First-principles data

According to LDA+U, vanadium substituting for magnesium in wolframite-type WMgO4 (1 in 4) has a net spin moment of the cell of 3 μB and a largest spin moment on one atom of 2.456 μB. According to GGA-PBEsol, Ta substituting for In (6-fold site) in Pt2In3 (space group P-3m1) (1 in 18) has a substitution energy of 1.02 eV. According to BEEF-vdW, CuGeSiP3 (space group Cm) has a density of states within about 0.2 eV of the Fermi level of 0.055 states/eV per atom. At the GGA-PBEsol level, neutral yttrium on the iridium site in Ir3VY2 (space group R-3m) (24-atom cell, from the pure elements) shows a defect formation energy of 3.28 eV. At the r²SCAN level, HfZnN2 (space group P3m1) shows a lattice constant a of 3.246 Å and a lattice constant c of 5.281 Å. According to GFN1-xTB (tight binding), WNb2Se2S4 (space group Cm) (remark: doubtful: it includes the strain energy of another functional's geometry) has an energy of mixing from Nb2WSe6 and Nb2WS6 in the C2/m structure of -9.160 meV/atom. According to r²SCAN, a neutral Th vacancy in ThIrSi3 (space group I4mm) (25-atom cell) has a mean outward shift of the defect site's first shell of neighbours of -0.049 Å and a largest shift of a host atom of 0.101 Å. According to r²SCAN, the (0001) facet of Cu3Ni2Pt (space group R-3m) (18.8 Å film) has a net moment of 0.25 μB per atom.